| compound | symmetry | system | theory | remark | result |
|---|---|---|---|---|---|
| (11-20)-oriented 2H-AlP surface | - | d_slab = 7.8 Å | rSCAN | - | ionisation energy 6.19 eV |
| ScInN2 | Pmmn | - | DFT-HSE06 | - | theoretical electronic band gap 2.98 eV |
| Ga4Al2As5Sb | Pm | bismuth dopant on an antimony site (BiSb), substitution level 1/4 | DFT (LDA) | doubtful: it includes the strain energy of another functional's geometry | substitution energy 0.57 eV |
| In | Fm-3m | neutral O interstitial, 27-atom cell | DFT-PBE | - | DOS within ~0.4 eV of E_F 0.464 states/eV per atom |
| (10-10)-oriented W2AlN surface | P6_3/mmc | d_slab = 9.8 Å | DFT-PBEsol | - | work function Φ 4.31 eV |
| (11-20)-oriented ordered Cd0.5Zn0.5S surface | P3m1 | d_slab = 7.9 Å | HSE06@PBE | - | theoretical electronic band gap 3.14 eV |
| CuBiOTe | P4/nmm | nitrogen dopant on an oxygen site (NO), substitution level 1/8 | DFT-PBE | - | a 4.055 Å; unit-cell parameter c 9.889 Å; average nearest-neighbor distance at the 4-coordinate dopant site 2.296 Å; ΔV_atom/V_atom 1.340 % |
| (0 1 0)-oriented PdSeS surface | Pca2_1 | d_slab = 17.1 Å | SCAN | doubtful: it includes the strain energy of another functional's geometry | specific surface energy 0.89 J/m2 |